Computed values

- PhSH adsorbed on Si(100)-(2×1), with one Cl on each dimer atom, coverage 0.85 per nm², intact: rev-vdW-DF2//r2SCAN+rVV10 (remark: not checked against measurements) adsorption energy E_ads (negative = exothermic) -0.35 eV
- zinc-blende GaAs in F-43m, vacancy of As, charge +2, spin 1/2, about C3v symmetry: r2SCAN on HSE06 geometries (remark: this charge is never the stable one) total net spin on arsenic atoms 0.22 electrons, total net spin on gallium atoms 0.78 electrons
- W(110) (clean surface), ordered monolayer of the amine C18H39N (R-NH2 → RNH2*, R = octadecyl), areal density 4.04 nm⁻², 2-molecule supercell: rev-vdW-DF2 n(gauche) for the tail bonds 0 per cell, ⟨N_bonds⟩ (molecule–surface) 1 per molecule, average N–W bond length (molecule–surface) 2.31 Å
- benzene adsorbed on amorphous SiO2 with 4.1 Si-CH3 per nm², 0.69 intact molecules per nm²: r2SCAN+rVV10 (remark: one small patch, and a learned potential made the glass) shortest nonbonded C···H distance between adsorbate C and surface H 2.69 Å
- otherwise clean Si0.25Ge0.75(001)-2×1, strained to the lattice of Si (−3.0%), reaction Cl* + H* → HCl(g) (recombinative desorption) at neighbouring atoms of two dimers in one row (Si-Cl and Si-H), 2.36 nm² cell: HSE06-D3(BJ)//r2SCAN+rVV10 (remark: r2SCAN+rVV10 missed its lab check on barriers; a state with two lone dangling bonds may have a lower, spin-polarized form; one random arrangement of the alloy; the saddle may be that of another motion) activation energy 2.20 eV, activation energy of the reverse reaction starting from the adsorbed products 0.06 eV, energetic span δE, max(E_j − E_i) with state j after state i, desorption included 2.55 eV
- gaseous Ru(OAc)3, name: tris(acetato)ruthenium: ωB97X-D3(BJ) Ru Hirshfeld charge 0.62 e, Hirshfeld charge on each acetato ligand -0.21 e, Hirshfeld atomic spin population of ruthenium 0.91, Hirshfeld spin population on each acetato ligand 0.03
- Mo(110), with half a layer of O in threefold hollows (2×1), C atom (bonded to H, 2 C and Ru; one of 4 alike) of intact adsorbed tricarbonyl(1,3-cyclohexadiene)ruthenium, coverage 0.89 per nm²: RPBE ΔSCF on r2SCAN+rVV10 geometries (remark: its lab check passed, but had no case like this; at best metastable, as a reacted form is lower) C 1s core-level binding energy (CLBE, Fermi-level reference, aligned to one measured peak) 284.51 eV
- HCOO(ads) on Ni(111): optB88-vdW//rev-vdW-DF2 (remark: the same calculation in rev-vdW-DF2 missed its lab check) formation energy relative to H2O(g), CH4(g) and H2(g) 0.95 eV
- InGaZnO4 (R3m) doped with lutetium to 7.7×10²⁰ atoms/cm³ (6.25% of the zinc sites), Ga and Zn on separate crystal planes, periodically arranged neutral dopants, cell fixed to the undoped r2SCAN one, spin-orbit interaction omitted: r2SCAN (remark: not checked against measurements) Fermi velocity relative to that of the undoped band, corrected for supercell zone folding 0.99, spectral weight of the unfolded band at the Fermi surface 99 %, Lu character of the band at the Fermi surface 0.5 %, host band weight on the substitution site before doping (at the Fermi surface) 0.5 %
- clean monoclinic HfO2(-111) slab, surface Hf atom (bonded to 6 O, and to O of the adsorbate; 1.4 Å below the adsorbate-free surface's top heavy atom; one of 2 alike) beside reacted acetic acid (split into C2H3O2 (on Hf) and H (on O)), surface coverage 0.76 nm⁻²: r2SCAN+rVV10 (remark: other products may be lower) d_min(Hf–O) 2.06 Å, longest Hf-O bond distance 2.21 Å, surface–adsorbate Hf–O bond length 2.16 Å
- low-density amorphous InGaZnO4 (5.53 g/cm³), O atom (bonded to 2 In and 1 Ga; 3.31 Å from the defect) at interstitial H (charge +1; as a hydroxyl; nearest metals In at 2.6 Å, Ga at 2.6 Å, In at 3.0 Å, Ga at 3.0 Å and Zn at 3.5 Å): r2SCAN (remark: such values missed their lab check; a learned potential made the glass; includes a lasting rearrangement of the glass) ¹⁷O quadrupolar coupling constant C_Q 4.77 MHz, quadrupole asymmetry parameter η 0.40
- amorphous In-Ga-Zn oxide (In:Ga:Zn = 3:1:2), In atom (neighbours O at 2.07, 2.11, 2.11 and 2.16 Å; nearest metal Zn at 3.16 Å; 2.31 Å from the defect) at an O vacancy (charge +2; the missing O was bonded to 3 In and 1 Ga; nearest metals Ga at 2.2 Å, In at 2.3 Å, In at 2.4 Å, In at 2.5 Å and Zn at 3.2 Å): LAK ΔSCF on r2SCAN geometries (remark: not checked against measurements; a learned potential made the glass; without the cell's charged background, about 0.2 eV higher per unit of positive charge) ΔE_B(In 3d) with respect to the pristine-film In average 0.71 eV
- amorphous phase of In-Ga-Zn-O with 3:2:1 cation stoichiometry, O atom (bonded to 1 In, 1 Ga and 1 Zn; 3.71 Å from the defect) at an O vacancy (charge +2; the missing O was bonded to 2 In and 1 Zn; nearest metals In at 2.3 Å, In at 2.6 Å, Zn at 2.8 Å, Ga at 2.9 Å and Ga at 3.4 Å): LAK on r2SCAN geometries (remark: such values missed their lab check; a learned potential made the glass) ¹⁷O quadrupolar coupling constant C_Q 3.64 MHz
- the reaction Rh(acac)(cod)* → Rh(acac)* + cod* on Rh(111) precovered with 10.2 Si per nm², 1.57 nm² cell, acac: acetylacetonate, cod: 1,5-cyclooctadiene: RPBE//rev-vdW-DF2 (remark: the barrier may be far too high, as the path may not begin at the reactant's lowest pose; the surface itself rearranges; the clean surface's value is doubtful; only an estimate, as no saddle converged; it binds differently on the clean surface) change in apparent activation energy relative to the clean surface, both measured from the gas phase -2.12 eV
- alpha-Al2O3 in R-3c, Os on Al's site, net spin 1 μB at charge 0 and 0 μB at charge -1: DD-r2SCAN (remark: such values missed their lab check) E(q = 0, R_eq of q = -1) − E(q = 0, R_eq of q = 0) 1.19 eV, Huang-Rhys parameter for charge state 0, from the relaxed geometry of charge state -1 16, effective mode energy in charge state 0, one-dimensional 0/-1 configuration coordinate 67 meV, E(q = -1, R_eq of q = 0) − E(q = -1, R_eq of q = -1) 1.15 eV, Huang-Rhys parameter for charge state -1, from the relaxed geometry of charge state 0 15, effective mode energy in charge state -1, one-dimensional 0/-1 configuration coordinate 64 meV
- elementary step IrH(PF3)2* → IrH(PF3)* + PF3* on IrAl(110) with mixed Al/Ir termination: harmonic transition-state theory on rev-vdW-DF2 (remark: this method missed its lab check on barriers; only an estimate, as no saddle converged) log10 of the forward rate constant in s⁻¹ at 200 °C 2.7, log10 of the forward rate constant in s⁻¹ at 300 °C 4.4, log10 of the forward rate constant in s⁻¹ at 400 °C 5.6, log10(k_rev/s⁻¹) at 300 °C, per site at unit coverages 0.7
- GaN, layered hexagonal, buckling suppressed by constraint, cation-site dopants Zn (16.7%) and Ta (8.33%), σ = 0, single SQS configuration, Ga36Zn8Ta4N48: r2SCAN (remark: not checked against measurements) lattice parameter a 3.349 Å, lattice parameter c 4.697 Å
- otherwise H-covered Si(001)-2×1, with one C atom in the nearest like top site that isn't bonded to the site, reaction SiH2Cl2(g) → SiH2Cl* + Cl* (dissociative adsorption) at the two atoms of one dimer (bare Si and bare Si), 2.36 nm² cell: rev-vdW-DF2//r2SCAN+rVV10 (remark: not checked against measurements) ΔE_ads before reaction (negative if bound) -0.44 eV, energy of reaction, from isolated reactants to product -2.24 eV
- RuOF3(ads) on Ru(0001): detailed balance with unit sticking on optB88-vdW//rev-vdW-DF2 (remark: the same calculation in rev-vdW-DF2 missed its lab check on binding energies) base-10 logarithm of the desorption rate constant in s⁻¹ at 200 °C -29.2, base-10 logarithm of the desorption rate constant in s⁻¹ at 300 °C -20.9, base-10 logarithm of the desorption rate constant in s⁻¹ at 400 °C -15.0
- Si-Si bond cleavage in SiH2(OH)-SiF3 (a cluster model of silicon) by F⁻ in aqueous solution, associative attack at 1 molar etchant, with 3 more water molecules included explicitly: ωB97M-V/SMD//B3LYP-D4 (remark: this method missed its lab check; no saddle was found, so a constrained structure stands in for it; in ωB97M-V/SMD it lies below a neighboring minimum, so is no barrier from that side) TS3 free energy referenced to the free reactants (Si-O bond making, 25 °C) -10.2 kJ/mol
- In-substituted 3C-SiC (F-43m) at a doping level of 1.8×10²¹ atoms/cm³ (3.7% of C lattice positions), periodic charge-neutral doping, pristine r2SCAN lattice constants, SOC not included: HSE06 on r2SCAN geometries (remark: not checked against measurements) calculated mean energy of the lowest minority-spin In p level in the gap (above the valence band edge) 1.11 eV, calculated bottom of the lowest minority-spin In p level in the gap (above the valence band edge) 1.08 eV, calculated top of the lowest minority-spin In p level in the gap (above the valence band edge) 1.14 eV, filling of the lowest minority-spin In p level in the gap 100 %, share on In of the lowest minority-spin In p level in the gap 37 %
- interstitial Rb in a-SiN:H with 20 at.% H, charge state q = +1, electron chemical potential at midgap, average over the cells' most stable sites: HSE06 on r2SCAN geometries (remark: not checked against measurements; the glass is a bond-switching model; the guest binds to a flaw of the glass in some cells) E_sol vs. isolated Rb atom -1.56 eV
- silicon dangling bond with back bonds to two oxygen atoms and one silicon atom near the interface of SiO2 with Si0.75Ge0.25(110) strained to match the silicon lattice, 1.4 Å into the amorphous SiO2 from interface 1, total charge 0, reaction: Si• + NH3 → Si-NH2 + H: HISS (remark: one path at one site in one model; the released atom ends up bonded, not free; an end point may not be fully relaxed; not checked against measurements) relative energy of the initial state (zero: separated neutral dangling bond and NH3 gas molecule) 0.38 eV
- N on O's site in amorphous In-Ga-Zn oxide (In:Ga:Zn = 5:1:3), at an O site originally bonded to Ga at 1.79 Å, Zn at 1.88 Å, In at 2.10 Å, Fermi level at the conduction band minimum, against ½N2 and ½O2: HISS (remark: a learned potential made the glass; not checked against measurements, and a related check on crystals missed; a single hole may be bound too weakly; one site in one model) charged-state formation energy (q = 0) 4.84 eV
- 180° domain wall parallel to (10-10) in Zn0.750Ca0.250O (wurtzite, P6_3mc), IDB* zigzag inversion boundary, a single random decoration of 216 lattice sites: r2SCAN on r2SCAN+rVV10 geometries (remark: not checked against measurements) domain wall energy 95 mJ/m², mean barrier for uniform one-step translation of the domain wall without kinks or nuclei 163 mJ/m²
- β-trisilicon tetranitride, H–Ti complex (H_i–Ti_Si), charge -2, spin 1/2, about Cs symmetry, nucleus: Si with 4 N at 1.67 to 1.82 Å and 1 H at 1.75 Å, 2.84 Å from the atom with the most spin, mean of 2 alike: PBEsol on HSE06 geometries (remark: the isotropic part lacks core polarization) A_iso(²⁹Si) -16.0 MHz, b(²⁹Si) (A∥ = a + 2b) -1.08 MHz
- monoclinic ZrO2(-111) hydroxylated to 4.5 bridged OH groups/nm², O atom (in C7H12HfNO; bonded to H and Hf, and to Zr of the surface; accepting an H bond from O) of the adsorbed product of the step O-Hf(C5H5)(NMe2)2* + H2O → O-Hf(C5H5)(NMe2)(OH)* + HNMe2 (earlier: HfCp(NMe2)3 binds at O-H and loses NMe2 as HNMe2), surface coverage 0.75 nm⁻²: PBEsol ΔSCF on r2SCAN+rVV10 geometries (remark: its lab check passed, but had no case like this; the product may have lower forms) O 1s XPS binding energy referred to the vacuum level of the surface before adsorption and calibrated to a single measured peak 536.76 eV, ΔE_B(O 1s) relative to the substrate line 1.93 eV
- Hf(NMe2)4 adsorbed on Ge(100)-(2×1), with one Cl on each dimer atom, 0.78 intact molecules per nm²: RPBE-D3//r2SCAN+rVV10 (remark: not checked against measurements; the gap nearly closes, so it's sensitive to the cell and method; at best metastable, as a reacted form is lower in r2SCAN+rVV10) adsorption energy E_ads (negative = exothermic) -0.61 eV
- gaseous RuOI, name: iodooxoruthenium: CCSD(T)//ωB97X-D3(BJ) (remark: not checked against measurements; a ground state's spin is unsure; probably a little low, as the bonds to iodine come out too short) EA_vert 2.19 eV
- bond cleavage in gaseous AlH2Br⁻ yielding AlH2⁻ and a neutral Br atom: ωB97M-V//ωB97X-D3(BJ) (remark: not checked against measurements) dissociation energy at 0 K 3.92 eV
- clean (100)-oriented TiN surface, reaction MoCl5 → MoCl4* + Cl* at a full inhibitor layer of CF3COOH (bound by CF3COOH → C2O2F3* + ½ H2; 5.6 per nm²), less one molecule per cell,, 1.78 nm² supercell: r2SCAN+rVV10 (remark: not checked against measurements) E_TS relative to the separated reactants -1.77 eV, shift of the transition-state energy by the inhibitor, inhibited less uninhibited surface, each at its best site 3.86 eV, E(adsorbed products) − E(separated reactants) -1.79 eV
- gas-phase reaction TiCl2(NMe2)2 → TiCl2(NMe2) + NMe2: a collision-limit estimate on ωB97M(2)//PBE0-D3(BJ) (remark: not checked against measurements) log10 of the upper limit to the high-pressure-limit rate constant (s⁻¹) at 200 °C -16.2, log10 of the upper limit to the high-pressure-limit rate constant (s⁻¹) at 300 °C -10.0, log10 of the upper limit to the high-pressure-limit rate constant (s⁻¹) at 400 °C -5.7